Computed values

indium tantalate (space group Cmmm), Sn_In center, under +2% of biaxial strain in the (100) plane ({110} on the underlying tetragonal axes), 1 in 4 by DFT (PBE) → a-axis lattice constant 6.801 Å, cell length b 7.239 Å, c 3.229 Å, average bond length at the dopant site (6 nearest neighbors) 2.188 Å, volume change per atom 0.283 %
ordered Hf₀.₅Zr₀.₅Cl₄ (space group P2) by PET-OMat-S+D3(BJ) (machine-learned potential) → VRH shear modulus G 6.07 GPa, Young's modulus E in the Hill approximation 15.46 GPa, highest Γ-point phonon frequency of the simulation cell 392.7 cm^-1, alloy formation enthalpy from the P2/c parent compounds HfCl₄ and ZrCl₄ -0.387 meV atom⁻¹
zirconium oxysulfide (space group P2₁3) by DFT (PBE) → polycrystalline longitudinal sound velocity 6.417 km/s, transverse wave speed cT in a polycrystalline solid 3.276 km/s, Debye temperature ΘD from the average sound velocity 435.6 K
Sc₂InAlN₄ (space group C2/m), Zn_Al center, 1 in 4 by SevenNet-0 (machine-learned potential) → substitutional energy 2.40 eV